{"formula": "Y2Ir2Sn", "sg": "Immm", "xc": "r2SCAN+rVV10", "net spin moment [μ_B/atom]": 0.0}
{"formula": "tetragonal RbLiSe", "sg": "No. 129", "xc": "DFT (r2SCAN)", "net spin moment [μ_B/atom]": 0.0}
{"formula": "Li3TaO4", "sg": "P2/c", "xc": "hybrid DFT (HSE06)", "net spin moment [μ_B/atom]": 0.0}
{"formula": "NiSb2O4", "sg": "P42/mbc", "xc": "DFT (r2SCAN)", "net spin moment [μ_B/atom]": 0.0}
{"formula": "rhombohedral Li2Ga7", "sg": "No. 160", "xc": "DFT (r2SCAN)", "net spin moment [μ_B/atom]": 0.0}
{"formula": "monoclinic WAs2", "sg": "No. 12", "xc": "DFT (r2SCAN)", "net spin moment [μ_B/atom]": 0.0}
{"formula": "tetragonal ZnBeTe2", "sg": "No. 115", "xc": "r2SCAN+rVV10", "net spin moment [μ_B/atom]": 0.0}
{"formula": "tetragonal LiSc3Ru2", "sg": "No. 123", "xc": "DFT (r2SCAN)", "net spin moment [μ_B/atom]": 0.0}
{"formula": "monoclinic Hg2BeTe3", "sg": "No. 9", "xc": "r2SCANh", "net spin moment [μ_B/atom]": 0.0}
{"formula": "HgZnSn2As4", "sg": "I-4", "xc": "r2SCAN+rVV10", "net spin moment [μ_B/atom]": 0.0}
{"formula": "orthorhombic PrLuO3", "sg": "No. 62", "xc": "DFT (r2SCAN)", "remark": "4f moments left out", "net spin moment [μ_B/atom]": 0.0}
{"formula": "tetragonal GdCo2B2", "sg": "No. 139", "xc": "DFT (r2SCAN)", "remark": "the magnetic order is undecided", "net spin moment [μ_B/atom]": 1.4, "experiment": "saturation moment per atom = 1.28 μB"}
{"formula": "BiInO3", "sg": "Pna21", "xc": "r2SCANh", "net spin moment [μ_B/atom]": 0.0}
{"formula": "cubic TiMo7", "sg": "No. 229", "xc": "DFT (r2SCAN)", "net spin moment [μ_B/atom]": 0.0}
{"formula": "monoclinic PbBeGeO4", "sg": "No. 8", "xc": "DFT (r2SCAN)", "net spin moment [μ_B/atom]": 0.0}
{"formula": "orthorhombic Ag2GeS3", "sg": "No. 36", "xc": "HSE06+D3", "net spin moment [μ_B/atom]": 0.0}